First-principles data

Task: estimate the r2SCAN+rVV10 result for Fe2RhSe4 (No. 12).
Answer: calculated band gap 0.0 eV

Q: What does PBE0 give for P on the Si site neighboring a Si-on-N antisite defect in β-trisilicon tetranitride (No. 176) (remark: P_Si–Si_N(-2) can rearrange into a lower defect; some electrons of P_Si–Si_N(-3) may be the host's own; P_Si–Si_N can rearrange into a lower defect)?
A: The transition level above valence band (-2/-3) is 5.74 eV.

Q: What does r2SCAN with HSE06 band edges give for a native O interstitial in YOF (yttrium oxide fluoride) (No. 62)?
A: The transition level above valence band (+2/+1) is 0.85 eV, the transition level below conduction band (+2/+1) is 5.81 eV, the transition level above valence band (+1/0) is 0.96 eV, the transition level below conduction band (+1/0) is 5.70 eV, the transition level above valence band (0/-2) is 1.94 eV and the transition level below conduction band (0/-2) is 4.72 eV.

Q: What does r2SCAN with HSE06 band edges give for vanadium on the Be site in ordered BeSiAs0.5P1.5 (No. 5) (remark: further charges may be stable)?
A: The emission width at 300 K (hole capture at charge 0) is 0.24 eV.

Task: estimate the DFT-HSE06 result for substitutional Zn neighboring Cu at an interstitial site in Si (elemental silicon) (remark: another spin is within 0.1 eV).
Answer: net spin moment (charge +1) 2 μB

Q: What does DFT-r2SCAN give for a neutral vacant Zn site in ZnPt3O6 (No. 65) (Zn-rich growth conditions)?
A: The formation energy is 3.1 eV.

Q: What does r2SCAN+U give for Ca4Mn2O7(201) (No. 64) (outermost layer CaO, subsurface 2 O, Ca, Mn and O)?
A: The moment within spheres of topmost atoms (Mn) is 3.11 μB.

Task: estimate the DFT-r2SCAN result for SrAs2O6(10-10) (No. 193) (outermost layer half a plane of SrO2, subsurface As).
Answer: outer atoms move out from slab middle (O) 0.01 Å and outer atoms move out from slab middle (Sr) -0.24 Å

Q: What does DFT-HSE06 give for MgZn2Se3(33-1) (No. 9) (outermost layer MgZn2Se3, subsurface MgZn2Se3, from the bulk band edges)?
A: The ionization potential is 6.5 eV.

Task: estimate the DFT-r2SCAN result for F on the O site neighboring a vacant Al site in sapphire (aluminium oxide).
Answer: transition level above valence band (0/-1) 0.85 eV and transition level above valence band (-1/-2) 1.16 eV

Q: What does DFT-r2SCAN give for a random solid solution of Zr2Se0.75S0.25 (No. 58)?
A: The volume is 20 Å³ per atom.

Task: estimate the DFT-r2SCAN result for Ti3NiAl2N(110) (No. 227) (outermost layer half a plane of Al, subsurface 2 Ti and, on the other side, outermost layer half a plane of Al, subsurface Ti2NiAl2N).
Answer: mean surface energy 2.47 J/m² and mean tensile surface stress averaged over directions 1.8 N/m

Task: estimate the DFT-r2SCAN result for Sn on In's site next to a vacancy of P in zinc-blende InP (F-43m).
Answer: metastable transition level above valence band (+2/+1) 0.60 eV and metastable transition level above valence band (+1/0) 0.40 eV

Q: What does r2SCAN+U give for the (001) surface of BaFeSi4O10 (P21212) (ending in Ba over 2 O)?
A: The tensile surface stress averaged over directions is -0.6 N/m.

Q: What does DFT-r2SCAN give for FeTi2(PO4)3(01-12) (No. 167) (outermost layer half a plane of Fe, subsurface O)?
A: The moment within spheres of topmost atoms (Fe) is 3.14 μB.

Q: What does r2SCAN with HSE06 band edges give for B on the Si site in coesite (silicon(IV) oxide) (No. 15) (8f (0.22, 0.41, 0.46)) (remark: further charges may be stable)?
A: The emission width at 300 K (electron capture at charge 0) is 0.94 eV.

Task: estimate the DFT-r2SCAN result for a random solid solution of BexMn1−xSe (x = 0.25) (No. 216).
Answer: mean sizes of spin moments in atomic spheres (Mn) 4.23 μB

Task: estimate the DFT-r2SCAN result for BaPtGe3(101) (No. 107) (outermost layer half a plane of Ba, subsurface Ge and Ge).
Answer: work function 2.5 eV

Task: estimate the DFT-r2SCAN result for Bi2P4O13(110) (No. 15) (outermost layer 2 O, subsurface Bi2O4).
Answer: filled surface states above valence top 0.42 eV, empty surface states below conduction bottom 0.21 eV and tensile surface stress averaged over directions 0.7 N/m

Task: estimate the DFT-r2SCAN result for Ca4PdGa3(010) (No. 25) (outermost layer Ca2PdGa, subsurface Ca2Ga2).
Answer: work function 3.1 eV

Q: What does r2SCAN+U+rVV10 give for the (11-1) surface of NiSb2F12 (P-1) (ending in 2 F over 4 F, from the bulk band edges)?
A: The ionization potential is 10.4 eV.

Task: estimate the DFT-HSE06 result for Ba2AlS4(001) (No. 2) (outermost layer Ba, subsurface S, from the bulk band edges).
Answer: electron affinity 1.4 eV

Q: What does r2SCAN with HSE06 band edges give for Cu at an interstitial site in zinkosite (anhydrous zinc sulfate) (under the most favorable growth conditions for the defect) (remark: further charges may be stable; By its imaginary polar vibration the perfect crystal would distort at 0 K, and these numbers are for the undistorted form)?
A: The formation energy with Fermi level at valence band top (charge +3) is -4.30 eV, the formation energy with Fermi level at valence band top (charge +2) is -4.09 eV and the formation energy with Fermi level at valence band top (charge +1) is -1.69 eV.

Task: estimate the DFT-HSE06 result for BaMn3(PO4)3(010) (No. 74) (outermost layer half a plane of O, subsurface half a plane of BaPO2, half a plane of O and MnO2, from the bulk band edges).
Answer: ionization potential 6.8 eV